Simulation summary

Compound	Case	Functional	Remark	Result
bare amorphous Al2O3	one impact of a neutral 5 eV H atom, incident along the normal, on a line that passes 0.79 Å from O 0.6 Å below the top and 0.88 Å from Al 1.2 Å below the top, slab at 0 K, depths below the host's highest atom, negative above it	r2SCAN molecular dynamics	one trajectory, not a mean; a learned potential made the glass	kinetic energy of the slab (at 12.9 fs) 0.82 eV; kinetic energy of the slab (at 15.3 fs) 0.62 eV; kinetic energy of the slab (at 17.7 fs) 0.40 eV; kinetic energy of the slab (at 20 fs) 0.31 eV; kinetic energy of the slab (at 22.3 fs) 0.35 eV; kinetic energy of the slab (at 65.2 fs) 0.78 eV
bare (100) face of Si0.5Ge0.5 reconstructed into a p(2×2) pattern of tilted dimers	one impact of a neutral 5 eV H atom, target at 0 K, bombarded at normal incidence, line of incidence 0.80 Å from Ge in the surface plane and 1.81 Å from Ge 1.5 Å beneath it, depth zero at the highest host atom, negative on the vacuum side	r2SCAN molecular dynamics	one trajectory, not a mean	kinetic energy of the slab (at 10.4 fs) 0.23 eV; kinetic energy of the slab (at 12.3 fs) 0.22 eV; kinetic energy of the slab (at 18.4 fs) 0.20 eV; kinetic energy of the slab (at 23.8 fs) 0.20 eV; kinetic energy of the slab (at 31.4 fs) 0.20 eV; kinetic energy of the slab (at 37.5 fs) 0.17 eV